{"compound": "ScFeAl2", "space_group": "P4/mmm", "system": "(110) surface, 6.2 Å film", "method": "HSE06 hybrid DFT", "computed band-gap energy [eV]": 0.00}
{"compound": "Hf₂TiVN₄(112̄0) surface", "space_group": "R3̄m", "system": "4.6 Å thick film", "method": "HSE06 hybrid DFT", "DOS near E_F (about ±0.2 eV) [states/eV per atom]": 0.396}
{"compound": "Ti₃Cu₂(1 1 0) surface", "space_group": "I4/mmm", "system": "8.7 Å thick film", "method": "DFT-LDA", "DOS near E_F (about ±0.2 eV) [states/eV per atom]": 1.057}
{"compound": "ZrMn₂Pd₉", "space_group": "P4/mmm", "system": "Zn incorporated on the Pd sublattice (Zn_Pd) (site 4 of 4), on 1 of 18 sublattice sites", "method": "BEEF-vdW", "DOS near E_F (about ±0.4 eV) [states/eV per atom]": 0.535, "spin polarization near the Fermi level [%]": 13.76, "total spin magnetic moment of the cell [Bohr magnetons]": 16.89, "maximum site-projected spin moment [Bohr magnetons]": 3.908}
{"compound": "hexagonal WSi₂", "space_group": "P6₂22", "system": "Mn incorporated on the Si sublattice (Mn_Si), on 1 of 18 sublattice sites", "method": "HSE06 hybrid DFT", "remark": "doubtful: the cell isn't fully relaxed", "computed energy gap between occupied and unoccupied states [eV]": 0.000, "total spin magnetic moment of the cell [Bohr magnetons]": 4, "maximum site-projected spin moment [Bohr magnetons]": 3.927}
{"compound": "Au2Sb", "space_group": "P63/mmc", "system": "(11-20) surface, 4.2 Å film", "method": "r2SCAN meta-GGA", "remark": "doubtful", "work function [eV]": 4.79}
{"compound": "VTaC₂", "system": "thin film exposing the (100) face, ca. 13 Å thick", "method": "HSE06 hybrid DFT", "DOS near E_F (about ±0.2 eV) [states/eV per atom]": 0.295}
{"compound": "Y₅Ge₃C", "space_group": "P6₃/mcm", "system": "Si incorporated on the Ge sublattice (Si_Ge), on 1 of 12 sublattice sites", "method": "HSE06 hybrid DFT", "remark": "doubtful: it includes the strain energy of another functional's geometry", "substitution energy [eV]": 0.39}
{"compound": "Ti₅Sb₃", "space_group": "I4/mcm", "method": "TM", "remark": "doubtful: it includes the strain energy of another functional's geometry", "E_form [eV/atom]": -0.59}
{"compound": "FeSn₄", "space_group": "P4/mcc", "method": "MACE-MPA-0 (machine-learned potential)", "volume [Å³ per atom]": 23.5}
{"compound": "Zr₄NbN₄(1 0 0) surface", "space_group": "I4/m", "system": "10.6 Å thick film", "method": "r2SCAN meta-GGA", "work function [eV]": 2.45}
{"compound": "Nb₂AuC(112̄0) surface", "space_group": "R3m", "system": "4.7 Å thick film", "method": "HSE06 hybrid DFT", "DOS near E_F (about ±0.2 eV) [states/eV per atom]": 0.536}